First-principles data

1. pristine Co(0001) compared to a-SiO2 with a surface OH density of 4.1 per nm², initial uptake of tricarbonyl(trimethylenemethane)ruthenium after the inhibitor aniline (100 Pa; a full layer wherever it stays), partial pressure of the precursor: 10 Pa: transition-state theory on rev-vdW-DF2//r2SCAN+rVV10 (no better than guessing on published processes) (remark: this method missed its lab check on sticking probabilities; first steps on ideal surfaces, not a film's selectivity; one patch of a glass that a learned potential made; the limits are for a further step that takes 1 s or no time; the reference surface relaxed to a lower form; the slab has a lower form; this approach missed its lab check on selectivity; uptake on Co(0001) is rough) lower limit of log10 of the uptake rate on Co(0001) over that on SiO2 (250 °C) -0.7, lower limit of log10 of the uptake rate on Co(0001) over that on SiO2 (350 °C) -0.5, upper limit of log10 of the uptake rate on Co(0001) over that on SiO2 (250 °C) 1.7, upper limit of log10 of the uptake rate on Co(0001) over that on SiO2 (350 °C) 3.5